First-principles data

| Formula | Symmetry | Case | Functional | Remark | Result |
|---|---|---|---|---|---|
| CaLaFeSbO₆ | P1, no. 1 | (100) surface plane, outermost layer O, subsurface O, O and CaLaFeSb, from the bulk band edges | hybrid DFT (HSE06) | - | conduction band minimum below the vacuum level 2.0 eV |
| ScOCl | Pmmn, no. 59 | Ni substituting for Sc (NiSc) | r2SCAN+rVV10 with HSE06 band edges | further charges may be stable | (2-/3-) defect level above the top of the valence band 5.54 eV; (2-/3-) defect level below the bottom of the conduction band 0.45 eV |
| monoclinic GaTe | - | F substituting for Te (FTe), Wyckoff position 4i (0.04, 0, 0.33), at the chemical potential limit that most favours the defect | r2SCAN+rVV10 with HSE06 band edges | - | midgap formation energy 1.54 eV |
| SiAs₄Se₈ | F-43m, no. 216 | native Si interstitial (Siᵢ) | r2SCAN+rVV10 with HSE06 band edges | further charges may be stable | ZPL (e⁻ capture at q = +4) 0.55 eV; reorganisation energy λ for electron capture by a centre of charge +4 0.52 eV; mean phonon energy ħω for electron capture at q = +4 9 meV; lower bound on the HR factor for electron capture at charge +4 56.5; classical electron capture barrier for charge state +4 0.00 eV |
| ruthenium silicide Ru₅Si₃ | Pbam, no. 55 | (100) surface plane, outermost layer half a layer of RuSi, subsurface Si | DFT (r2SCAN) | - | surface energy σ 2.5 J/m² |
| Ca₃In₂Si₃O₁₂ garnet | - | Mg substituting for In (MgIn) | r2SCAN with HSE06 band edges | further charges may be stable | free-to-bound emission linewidth at 300 K (electron capture in charge state 0) 0.77 eV |
| Zr₀.₁₀₃Ti₀.₈₉₇S₂ | P-3m1, no. 164 | disordered solid solution | hybrid DFT (HSE06) | - | calculated smallest valence-to-conduction band separation at the same k-point 1.28 eV; calculated bowing constant of the band gap -0.26 eV |
| strontium copper arsenide SrCuAs | P6₃/mmc, no. 194 | La substituting for Sr (LaSr), under the most favorable growth conditions for the defect | r2SCAN with HSE06 band edges | - | midgap formation energy 0.80 eV |
| gallium aluminum antimonide GaAlSb₂ | R3m, no. 160 | Sb on the Ga site (SbGa) | r2SCAN+rVV10 with HSE06 band edges | further charges may be stable | (2+/+) defect level above the top of the valence band 0.41 eV; (2+/+) defect level below the bottom of the conduction band 0.64 eV; (+/0) defect level above the top of the valence band 0.75 eV; (+/0) defect level below the bottom of the conduction band 0.30 eV |
| beta-Si₃N₄ | P6₃/m, no. 176 | O substituting for N (ON), 2c site (1/3, 2/3, 0.25) | r2SCAN with HSE06 band edges | - | photoluminescence linewidth at 300 K for recombination of a valence-band hole with the defect in charge state -1 0.70 eV |
| Ca0.5Sc0.5Cu2Si2 | I4/mmm | random alloy | DFT (r2SCAN) | - | enthalpy of formation -0.5 eV atom⁻¹ |
| Sc₄CON₂ | I4/mmm, no. 139 | (101) surface plane, outermost layer ScO, subsurface ScN and, on the other side, outermost layer ScN, subsurface ScC | DFT (r2SCAN) | - | γ_avg 2.03 J/m²; mean tensile surface stress averaged over in-plane directions 0.4 N/m |
| LaNiO₂(O₂) | P-1, no. 2 | (011) surface plane, outermost layer half a layer of O, subsurface O and LaNi, from the bulk band edges | r2SCAN+U | - | IP 5.7 eV |
| beta-Ga2O3 | C2/m | Cl on O's site next to Zr on Ga's site | hybrid DFT (HSE06) | - | pairing energy (Cl_O[+] + Zr_Ga[+] -> (Cl_O–Zr_Ga)[2+], energy cost of separating the pair) -0.80 eV |
| mercury zinc telluride HgZnTe₂ | Pmc2₁, no. 26 | (110) surface plane, outermost layer HgZnTe₂, subsurface HgZnTe₂ | r2SCAN+rVV10 | - | out-of-plane displacement of outer zinc atoms (positive away from the slab centre) -0.70 Å; out-of-plane displacement of outer mercury atoms (positive away from the slab centre) -0.64 Å |
| Sr2MgTeO6 | C2/m | Te vacancy, in the growth that favours it most | r2SCAN with HSE06 band edges | - | formation energy in the +4 charge state with the Fermi level at the valence band maximum 2.11 eV; formation energy in the +3 charge state with the Fermi level at the valence band maximum 2.33 eV; formation energy in the +2 charge state with the Fermi level at the valence band maximum 3.38 eV; formation energy in the +1 charge state with the Fermi level at the valence band maximum 5.68 eV; formation energy in the -1 charge state with the Fermi level at the valence band maximum 9.98 eV; formation energy in the -2 charge state with the Fermi level at the valence band maximum 12.40 eV |